DFT results

Crystal & Symmetry & Functional & Result \\
\hline
FeY$_3$Ge$_3$ & C2/m, monoclinic & r2SCAN & average QTAIM atomic volume of Y 16.7 Å^3; average QTAIM atomic volume of Fe 16.4 Å^3; average QTAIM atomic volume of Ge 27.0 Å^3 \\
Co$_3$TlO$_6$ & C2/m, monoclinic & r²SCAN+U & average QTAIM atomic volume of Tl 18.4 Å^3; average QTAIM atomic volume of Co 7.0 Å^3; average QTAIM atomic volume of O 11.8 Å^3 \\